Computed values

RPBE//rev-vdW-DF2 run on dissociation step *Ir(CH2CH)(C2H4) → *Ir(CH2CH) + *C2H4 on the (100) facet of Ir (remark: the saddle is mainly another motion than the bond's breaking) finished: activation barrier from the adsorbed reactant = 0.99 eV
rev-vdW-DF2 run on reaction Si2Cl6* → 2 SiCl3* on Si-terminated CoSi2(111) precovered with 3.4 (Cp) per nm², supercell area of 1.49 nm² (remark: this method missed its lab check on clean surfaces' barriers; the layer rearranges into a higher form than its reference, and a lower one may exist; the search may have missed a lower arrangement of the layer; the barrier may be too low, as DFT didn't follow the whole path; DFT didn't follow the whole path) finished: activation barrier from the adsorbed reactant = 3.00 eV, energy of the transition state relative to the gas-phase reactant = 2.44 eV
r²SCAN+rVV10//rev-vdW-DF2 run on reaction Cu(cyclo[CCH2CH2CHCHCH2CH2CH])(hfac)* → Cu(hfac)* + cyclo[CCH2CH2CHCHCH2CH2CH]* on Al/Cu-terminated θ-CuAl2(101), hfac: hexafluoroacetylacetonate (remark: the same calculation in rev-vdW-DF2 missed its lab check; the saddle has no imaginary mode on a rigid slab; the barrier may be too low, as DFT didn't follow the whole path) finished: activation barrier from the adsorbed reactant = 0.22 eV
r²SCAN+rVV10//rev-vdW-DF2 run on the reaction Ru(CH2CHCHCH2)(PhEt)* → Ru(cyclo[C(CHCH3)CHCHCHCHCH])(CH2CHCHCH2)* + H* on Ru(0001) precovered with 0.6 PhEt per nm², 1.59 nm² cell, PhEt: ethylbenzene (remark: the same calculation in rev-vdW-DF2 missed its lab check on clean surfaces' barriers; a bond is so stretched that an adsorbate may be little more than its pieces; the barrier may be far too high, as the path may not begin at the reactant's lowest pose) finished: activation barrier from the adsorbed reactant = 0.48 eV